Task: estimate the BEEF-vdW result for trigonal Ba6As4BiSb (P31m).
Answer: energy of mixing from Ba3As2Bi and Ba3As2Sb in the P-62m structure 0.690 meV/atom